HSE06 run on layered perovskite strontium pyroniobate in No. 36 finished: net spin moment = 0.00 μB/atom
r²SCAN+rVV10 run on BiPd2Te3 in No. 156 finished: net spin moment = 0.00 μB/atom
r2SCAN run on Ni3Pr2Si5 in No. 72 (remark: 4f moments left out) finished: net spin moment = 0.00 μB/atom
r2SCAN run on Mn3PaO6 in P1 (remark: the magnetic order is undecided) finished: net spin moment = 0.60 μB/atom
r2SCAN run on Sr3CrSe5 in P63/mcm finished: net spin moment = 0.00 μB/atom
LDA run on Bi3Te in No. 47 finished: net spin moment = 0.00 μB/atom
r2SCAN run on Ba2InNa2 in No. 127 finished: net spin moment = 0.00 μB/atom
r2SCAN run on Fe4NdSb12 skutterudite (remark: 4f moments left out) finished: net spin moment = 0.00 μB/atom
r²SCAN+rVV10 run on S2SeTl in No. 1 finished: net spin moment = 0.00 μB/atom
r²SCANh run on O14P2Pb3WZn3 in No. 150 finished: net spin moment = 0.00 μB/atom
r2SCAN run on Gd2S3-type scandium oxide finished: net spin moment = 0.00 μB/atom
HSE06 run on Al2CaMg2N4 in No. 8 finished: net spin moment = 0.00 μB/atom
PBE0 run on Cs3I7Sn2 in No. 139 finished: net spin moment = 0.00 μB/atom
r²SCAN+rVV10 run on Au4Pb4Rb in No. 137 finished: net spin moment = 0.00 μB/atom
r2SCAN run on CaTe4Y2 in No. 12 finished: net spin moment = 0.00 μB/atom
r2SCAN run on Ca2MoO6Ta in No. 14 finished: net spin moment = 0.00 μB/atom
r²SCAN+rVV10 run on Co3InSn2 in P6/mmm finished: net spin moment = 0.00 μB/atom
r2SCAN run on Sc2V4O9 in P-3c1 finished: net spin moment = 0.00 μB/atom
r2SCAN run on CeIrPt2B in P4mm finished: net spin moment = 0.00 μB/atom
r2SCAN run on C4NbZr3 in No. 166 finished: net spin moment = 0.00 μB/atom
HSE06 run on BiIn2P in No. 122 finished: net spin moment = 0.00 μB/atom
r²SCAN+rVV10 run on Cr2F5 (chromium(II,III) fluoride) in No. 15 finished: net spin moment = 0.00 μB/atom
r²SCAN+rVV10 run on GeO4Sn in No. 65 finished: net spin moment = 0.00 μB/atom
r2SCAN run on N3TiY2 in No. 71 finished: net spin moment = 0.00 μB/atom